Calculated properties

| Formula | Symmetry | Case | Theory | Result |
|---|---|---|---|---|
| CoNiAl3 | Imm2, orthorhombic | (010) slab, 3.6 Å thick film | GGA-PBEsol | average nearest-neighbor distance 2.366 Å; film thickness measured between the outermost atomic centers 2.196 Å; separation of the closest pair of atoms 2.344 Å |
| ZrNbSb | Pnma, orthorhombic | (100) slab, 3.7 Å thick film | r²SCAN | average nearest-neighbor distance 2.804 Å; film thickness measured between the outermost atomic centers 1.920 Å; separation of the closest pair of atoms 2.780 Å |
| Rb4PtAs2 | R-3m, rhombohedral | (11-20) slab, 8.7 Å thick film | r²SCAN | average nearest-neighbor distance 2.948 Å; film thickness measured between the outermost atomic centers 5.798 Å; separation of the closest pair of atoms 2.327 Å |
| Mg6ZnIn2 | P-62m, hexagonal | (10-10) slab, 7.0 Å thick film | r²SCAN | average nearest-neighbor distance 2.898 Å; film thickness measured between the outermost atomic centers 5.066 Å; separation of the closest pair of atoms 2.794 Å |
| Y3IrNi2Al3 | P-62m, hexagonal | (10-10) slab, 12.1 Å thick film | r²SCAN | average nearest-neighbor distance 2.655 Å; film thickness measured between the outermost atomic centers 10.93 Å; separation of the closest pair of atoms 2.522 Å |
| B2 PtAl | Pm-3m, cubic | (110) slab, 4.3 Å thick film | r²SCAN | average nearest-neighbor distance 2.596 Å; film thickness measured between the outermost atomic centers 2.103 Å; separation of the closest pair of atoms 2.596 Å |
| ThCr2Si2-type TbIr2Si2 | - | (100) slab, 6.1 Å thick film | GGA-PBEsol | average nearest-neighbor distance 2.487 Å; film thickness measured between the outermost atomic centers 4.301 Å; separation of the closest pair of atoms 2.332 Å |
| L12-ordered Au3Cu | - | (311) slab, 6.0 Å thick film | GGA-PBEsol | average nearest-neighbor distance 2.644 Å; film thickness measured between the outermost atomic centers 4.673 Å; separation of the closest pair of atoms 2.558 Å |
| Hf2NiAg3 | P4mm, tetragonal | (110) slab, 4.8 Å thick film | GGA-PBEsol | average nearest-neighbor distance 2.665 Å; film thickness measured between the outermost atomic centers 2.628 Å; separation of the closest pair of atoms 2.429 Å |
| CoPdSb2 | P-3m1, trigonal | (10-10) slab, 13.7 Å thick film | r²SCAN | average nearest-neighbor distance 2.557 Å; film thickness measured between the outermost atomic centers 12.40 Å; separation of the closest pair of atoms 2.469 Å |
| VW2Si6 | Immm, orthorhombic | (010) slab, 3.9 Å thick film | GGA-PBEsol | average nearest-neighbor distance 2.487 Å; film thickness measured between the outermost atomic centers 2.507 Å; separation of the closest pair of atoms 2.425 Å |
| In2Al | C2/c, monoclinic | (001) slab, 11.1 Å thick film | r²SCAN | average nearest-neighbor distance 2.892 Å; film thickness measured between the outermost atomic centers 9.529 Å; separation of the closest pair of atoms 2.710 Å |
| chromium disulfide | R3m, rhombohedral | two-dimensional crystal, N = 4 layers | r2SCAN+D3(BJ) | average nearest-neighbor distance 2.275 Å; geometric thickness (center to center of the outermost atoms) 21.12 Å; mean interlayer distance 6.071 Å |
| CaPb2Te3 | P-3m1 | (10-10) surface, 11.8 Å film | HSE | average nearest-neighbor distance 3.044 Å; film thickness measured between the outermost atomic centers 10.57 Å; separation of the closest pair of atoms 2.930 Å |
| Pb3SnSe4 | I4/mmm, tetragonal | (100) slab, 12.1 Å thick film | r²SCAN | average nearest-neighbor distance 2.832 Å; film thickness measured between the outermost atomic centers 9.162 Å; separation of the closest pair of atoms 2.730 Å |
| Pd3In2Sb | - | (110) film, about 12 Å thick (on the ordered crystal's own axes), with Ga for the outermost In | GGA-PBEsol | average nearest-neighbor distance 2.599 Å; geometric thickness (center to center of the outermost atoms) 10.22 Å; nearest-neighbour separation between a substitutional atom and the host film 2.477 Å |